formula; system; method; remark; length of the hop over the barrier [Å]; largest net move of an atom of the glass in the hop over the barrier [Å]; barrier of that single hop from its shallower side (at coarser settings) [eV]; barrier of that single hop from its deeper side (at coarser settings) [eV]
compacted amorphous SiO2; one Cl2 molecule, at one cell's bottleneck, in a ring of 10 Si and 10 O atoms, centred 2.14 Å from the nearest atom of the undisturbed glass, closest contact Cl to O 2.39 Å; r²SCAN+rVV10; "the glass is a bond-switching model; for the intact gas, which may also react with the glass"; 3.1; 1.1; 0.38; 1.71